Calculated properties

1. TaIr (space group #51): r2SCAN net magnetization 0.00 μB per atom
2. RaNiS2 (space group #63): r2SCAN+rVV10 net magnetization 0.00 μB per atom
3. ZrPtP (space group #187): PBEsol net magnetization 0.00 μB per atom
4. KVBr6 (space group I-4): r2SCAN+rVV10 net magnetization 0.00 μB per atom
5. SrHgCl4 (space group I-42m): r2SCAN+rVV10 net magnetization 0.00 μB per atom
6. RbC8 (rubidium graphite) (space group #191): r2SCAN net magnetization 0.00 μB per atom
7. LiSrN (space group #131): r2SCAN+rVV10 net magnetization 0.00 μB per atom
8. Sr2IrH4 (space group #139): r2SCAN net magnetization 0.00 μB per atom